Si(100)-(2×1):H (one H per dimer atom), reaction Si-H* + Si(NMe2)4 → Si-Si(NMe2)3* + HNMe2 (ligand exchange on a hydrogen-ended surface), 1.18 nm² cell; rev-vdW-DF2//r2SCAN+rVV10 (remark: not checked against measurements); E_ads before reaction (negative = bound): -0.61 eV; reaction energy with reactants and products at infinite separation: -0.01 eV; pre-desorption reaction energy E_rxn (vs. separated reactants): -0.40 eV; energy change on desorption of the product molecule (adsorbed → gas): 0.39 eV
H interstitial in amorphous In-Sn-O (In:Sn = 1:1), charge -1, as a hydroxyl whose O is bonded to Sn at 2.07 Å, Sn at 2.10 Å, with the next O 1.59 Å from H; r²SCAN (remark: a learned potential made the glass; this method's wavenumbers just missed their lab check); O-H stretching mode frequency (harmonic): 2799 cm-1; R_O-H: 1.012 Å; q_Bader(H): 0.65 e
corundum (Al2O3), Au at the Al position (Au_Al), net spin 1 μB at charge +1 and 2 μB at charge 0; HISS; configuration-coordinate difference ΔQ between the q = +1 and q = 0 equilibrium geometries: 1.84 amu^½ Å; maximum displacement of any atom between the q = +1 and q = 0 geometries: 0.13 Å
low-cristobalite SiO2(101) (single-silanol coverage: 4.9 nm⁻²), band of the Si-O stretch of OH bonded to Si (mixed with the bend of OH bonded to Si; the lower in wavenumber of 2 such; one mode per cell) at the reacting site after the step O-H* + Ru(EtCp)(dmpd) → O-Ru(dmpd)* + EtCpH (dmpd = 2,4-dimethylpentadienyl), 1.6 nm² cell; r2SCAN+rVV10 (remark: not checked against measurements; the product may have lower forms); infrared band strength per cell for out-of-plane polarisation: 100 km/mol
bare molybdenum (110) substrate, gain peak (mostly the umbrella of CH3 bonded to three Mo) in the infrared difference spectrum (after less before, reacting groups only, field normal to the surface, 20 cm-1 line width) of the step GaMe3 → GaMe2* + Me*, 1.1 nm² cell; r2SCAN+rVV10 (remark: such values missed their lab check in r2SCAN+rVV10; the product may have lower forms); ω_harm: 1243 cm-1
zircon (ZrSiO4), Pt at the Si position (Pt_Si); DD-RSH-CAM; dNN(Pt–O) at q = -4: 1.94 Å; platinum displacement from the lattice site in the -4 charge state: 0.88 Å
AuAl2 (Fm-3m), Ir migration by the vacancy mechanism, on Al's site, paired with a vacancy of Al; PBEsol on r2SCAN geometries (remark: not checked against measurements; activation energies built on it missed their lab check); migration energy for three-dimensional diffusion: 1.88 eV; E_saddle,max (solute hops) − E_min (solute–vacancy pair): 1.88 eV
W substituting for Ni at the Σ11 (113)[1-10] symmetric tilt grain boundary in fluorite NiSi2, most stable site, one solute atom per 0.72 nm²; r²SCAN; minimum W-Si distance from the solute: 2.49 Å; atoms-in-molecules (AIM) charge of the W solute atom: 0.03 e; V_Vor(W solute): 14.3 Å^3
cyclo[C(O)CH2CH2CHCHCH2CH2CH]* → cyclo[C(O)CH2CH2CCHCH2CH2CH]* + H* on Pt(111); optB88-vdW//rev-vdW-DF2 (remark: not checked against measurements); reaction energy with each species adsorbed separately: 0.10 eV
bare Ge(100) in the p(2×2) buckled-dimer reconstruction, O atom (in MoO2; bonded to Mo, and to Ge of the surface) of the adsorbed product of the step MoO2Cl* → MoO2* + Cl* (earlier: MoO2Cl2 dissociates at its bond to Cl), coverage 0.78 per nm²; r2SCAN+rVV10 (remark: the product may have lower forms); O-Mo bond distance: 1.88 Å; O–Ge bond length to the surface: 1.87 Å; Δz above the uppermost heavy atom of the adsorbate-free surface: 1.0 Å
monoclinic HfO2, Ta–Mg complex (Ta_Hf–Mg_Hf), charge -2, spin 1/2, about C1 symmetry, nucleus: O with 1 Ta at 2.02 Å and 2 Hf at 2.06 to 2.11 Å, 2.02 Å from the atom with the most spin; PBEsol on HSE06 geometries; ¹⁷O isotropic hyperfine coupling constant: 2.81 MHz; A_dip(¹⁷O) (A∥ = A_iso + 2A_dip): -2.74 MHz; ¹⁷O CQ: -1.44 MHz; integrated spin magnetization in the atom's Voronoi volume: 0.036 electrons
diffusion of the pair of substitutional Mn and a vacancy on Al sites in bulk L12 Al3Sc; RPBE (remark: not checked against measurements); diffusion barrier: 1.08 eV